According to one-shot HSE06 on r2SCAN+rVV10 orbitals and geometries, a polar o-phase (Pca21) Hf0.5Zr0.5O2 (001) film with 6 layers of metal ions and vacuum on both sides (polar axis c, Hf and Zr in alternate planes, 1×2 cell, with 2 × (OH⁻ added on the positive face and H⁺ added on the negative face), doped with 1 La for Hf and 1 F for O per 53 Å² cell, dopants in the outermost cation layer at the polarization's positive face) (remark: the same calculation in r2SCAN+rVV10 missed its lab check; includes a lasting rearrangement of the host with the dopants in the middle; includes a rearrangement of a face with the dopants in the middle) has a seg. energy w.r.t. mid-film (negative means favorable) of -1.388 eV per La.